Mn1 O3 Zn2 [#9], F substitutional on O (FO) (site 1 of 3), 1 out of 18
functional: PBEsol+DMFT
largest lasting moment of a d shell in the paramagnet: 4.831 μB
largest instantaneous moment of a d shell: 4.848 μB

Ni4 Ta1 Zr1 [#216]
functional: PBEsol+DMFT
largest lasting moment of a d shell in the paramagnet: 0.075 μB
largest instantaneous moment of a d shell: 1.055 μB
mass enhancement of the quasiparticles: 1.211

spinel ZnGa2O4 [#227], Ti substitutional on Zn (TiZn), 25% Ti-doped
functional: PBEsol+DMFT
largest lasting moment of a d shell in the paramagnet: 1.943 μB
largest instantaneous moment of a d shell: 2.067 μB

Al2 Cu2 Ir1 Pt1 Ti2 [#115], neutral missing Cu atom (VCu) (site 1 of 2), 32 atoms per supercell
functional: PBEsol+DMFT
largest lasting moment of a d shell in the paramagnet: 0.160 μB
largest instantaneous moment of a d shell: 1.589 μB

Co2 Fe3 Pd1 [#123], (1 1 0) face, slab thickness = 3.8 Å
functional: PBEsol+DMFT
largest lasting moment of a d shell in the paramagnet: 2.759 μB
largest instantaneous moment of a d shell: 2.899 μB

WVS2Se2 [Pm], neutral V-on-W antisite (site 2 of 2), 24-atom cell
functional: PBEsol+DMFT
largest lasting moment of a d shell in the paramagnet: 0.542 μB
largest instantaneous moment of a d shell: 1.844 μB

Ba2 Cr1 O6 Zr1 [#139]
functional: PBEsol+DMFT
largest lasting moment of a d shell in the paramagnet: 1.965 μB
largest instantaneous moment of a d shell: 2.315 μB

Al3 Co1 Ni1 Rh1 [#156], In substitutional on Al (InAl) (next to 6 Al, 3 Co, 2 Ni and 3 Rh), 16.7% In-doped
functional: PBEsol+DMFT
largest lasting moment of a d shell in the paramagnet: 0.482 μB
largest instantaneous moment of a d shell: 1.387 μB

C1 Ir1 V2, (11-20)-oriented slab, thickness t ≈ 7 Å (ordered-cell indices), Ru substitution at the outermost Ir sites
functional: PBEsol+DMFT
largest lasting moment of a d shell in the paramagnet: 0.328 μB
largest instantaneous moment of a d shell: 1.865 μB
mass enhancement of the quasiparticles: 1.233

Ag1 Cr1 F1 O3 [#12], N substitutional on O (NO) (1-fold site), 16.7% N-doped
functional: PBEsol+DMFT
largest lasting moment of a d shell in the paramagnet: 0.075 μB
largest instantaneous moment of a d shell: 1.692 μB

ZrTiI5Br [Cm]
functional: PBEsol+DMFT
largest lasting moment of a d shell in the paramagnet: 1.546 μB
largest instantaneous moment of a d shell: 1.923 μB

A15 Cr3Rh, Sc substitutional on Cr (ScCr), 1 out of 24
functional: PBEsol+DMFT
largest lasting moment of a d shell in the paramagnet: 0.695 μB
largest instantaneous moment of a d shell: 2.164 μB

Co5 Pd1 [#123], (1 1 0) face, slab thickness = 3.6 Å
functional: PBEsol+DMFT
largest lasting moment of a d shell in the paramagnet: 1.429 μB
largest instantaneous moment of a d shell: 1.820 μB
mass enhancement of the quasiparticles: 4.185

Au1 In4 Ni1 [#123], (1 0 1) face, slab thickness = 7.3 Å
functional: PBEsol+DMFT
largest lasting moment of a d shell in the paramagnet: 0.056 μB
largest instantaneous moment of a d shell: 0.954 μB
mass enhancement of the quasiparticles: 1.089

Au3 Ti2 [#139]
functional: PBEsol+DMFT
largest lasting moment of a d shell in the paramagnet: 0.442 μB
largest instantaneous moment of a d shell: 1.699 μB
mass enhancement of the quasiparticles: 1.392

MnNi2S6 [C2/m]
functional: PBEsol+DMFT
largest lasting moment of a d shell in the paramagnet: 3.104 μB
largest instantaneous moment of a d shell: 3.351 μB